Simulation summary

Pt in Fm3̄m, unsupported 0.9-nm-thick nanosheet with (111) faces, made, 4 atomic layers, 300 K, current along [10-1]; r2SCAN on rescaled PBEsol geometries (remark: not checked against measurements); G_ball/W (ΔEF = -0.2 eV): 21.1 G₀/nm; G_ball/W (ΔEF = -0.1 eV): 21.0 G₀/nm; G_ball/W (ΔEF = +0.1 eV): 17.8 G₀/nm; G_ball/W (ΔEF = +0.2 eV): 16.9 G₀/nm
hydroxyl-terminated α-Al₂O₃(0001) at a bridging OH coverage of 15.3 nm⁻², C atom (bonded to 3 H and N; one of 4 alike) of intact adsorbed Zr(NEtMe)4, coverage 0.73 per nm²; HSE06 ΔSCF on r2SCAN+rVV10 geometries (remark: not checked against measurements); C 1s binding energy shift relative to C bonded to 3 H and N in gas-phase TEMAZ: -1.19 eV
the reaction MoOCl4(g) + 2 H2(g) → Mo(s) + 1/2 O2(g) + 4 HCl(g); ωB97M(2) with measured sublimation enthalpies (remark: the same calculation in ωB97M-V missed its lab check); enthalpy change of the reaction at 298 K: 2.05 eV
wurtzite GaN with Sc on 50% of the cation sites, (0001) film at +2% biaxial strain, one quasi-random Ga24Sc24N48 cell, uniform polarization reversal through the layered hexagonal structure; DFT-PBEsol (remark: not checked against measurements); polarization switching barrier: 77.1 meV per formula unit; energy of the polarization-reversed state with respect to the starting state, for a fixed dopant arrangement: 1.9 meV per formula unit
reaction cyclo[CH2CHCHCHCHCH]* → C6H6* + H* on Si-terminated C54-TiSi2(111); rev-vdW-DF2 (remark: not checked against measurements); reaction energy for separately adsorbed reactants and products: -0.54 eV
pair of neutral Se and Zr atoms in vacuum, lowest electronic state found, classical scattering by the repulsive part of the potential, Zr striking Se at rest, by laboratory energy; scalar-relativistic r2SCAN (remark: not checked against measurements); Sn at 216 eV: 499 eV Å²; Sn at 647 eV: 920 eV Å²; Sn at 2155 eV: 1610 eV Å²; Sn at 6465 eV: 2580 eV Å²
aqueous cleavage of the Si-N bond of Si(SiH3)(NH2)2-NHSiH3 (a cluster model of silicon-rich nitride) by F⁻, 3 further explicit waters, etchant at 1 mol/L, associative path; DLPNO-CCSD(T)/CBS//B3LYP-D4 plus ωB97M-V/SMD solvation (remark: this method missed its lab check; in ωB97M-V/SMD it lies below a neighboring minimum, so is no barrier from that side); ΔG‡(TS2, H transfer) measured from the separated reactants at 25 °C: 72.8 kJ mol⁻¹
wurtzite AlN in P63mc, Cl on N's site, charge +2, no free-carrier scattering, 1e20 defects/cm³, averaged over directions; r2SCAN + T-matrix and Boltzmann transport (remark: this method missed its lab check on dopants that give free carriers; the defect's scattering is probably a little low); κph at T = 200 K: 280 W/(m K); κph at T = 400 K: 127 W/(m K); κph at T = 600 K: 87.0 W/(m K)